Within r²SCAN, monoclinic KNa(OH)$_2$ [P2$_1$/m] is found to have a formation enthalpy of -1.41 eV per atom.

triclinic Ca$_3$V$_{10}$O$_{25}$ [P1] was studied in r2SCAN+U, where its formation enthalpy equals -2.60 eV per atom.

tetragonal Fe$_5$NiB$_2$ [I4/mcm] was studied in r²SCAN, where its formation enthalpy equals -0.10 eV per atom.

rhombohedral TlInS$_2$ [R$\bar{3}$m] was studied in r²SCAN, where its formation enthalpy equals -0.70 eV per atom.

LiCuGe [P-6m2] was studied in r²SCAN, where its formation enthalpy equals -0.19 eV per atom.

hexagonal Ti$_2$ReAl$_3$ [P6$_3$/mmc] was studied in r²SCAN, where its formation enthalpy equals -0.41 eV per atom.

Within r²SCAN, C15 LaOs2 [Fd-3m] is found to have a formation enthalpy of -0.03 eV per atom.

Within r²SCAN, CaNi2P4 [Fddd] is found to have a formation enthalpy of -0.70 eV per atom.

cubic perovskite SrCoO3 [Pm-3m] was studied in r²SCAN, where its formation enthalpy equals -1.94 eV per atom.

Within r²SCAN, trigonal CaTiTeO$_6$ [P312] is found to have a formation enthalpy of -2.44 eV per atom.

Zr2Se3S3 [Pm] was studied in r2SCAN+rVV10, where its formation enthalpy equals -1.35 eV per atom.

tetragonal Hf$_3$Pt$_4$Sb$_4$ [I$\bar{4}$2m] was studied in r²SCAN, where its formation enthalpy equals -0.96 eV per atom.

L10 FeNi [P4/mmm] was studied in r²SCAN, where its formation enthalpy equals -0.10 eV per atom.

Within HSE, monoclinic Ba$_3$Sr$_4$O$_7$ [C2/m] is found to have a formation enthalpy of -2.65 eV per atom.

Within r²SCAN, rutile TiO2 [P42/mnm] (no spin) is found to have a formation enthalpy of -3.30 eV per atom. As measured, TiO2 (rutile, P42/mnm) has a formation enthalpy of -942 kJ/mol (298 K).

Within r²SCAN, Hf3Ir2In3 [P-62m] is found to have a formation enthalpy of -0.69 eV per atom.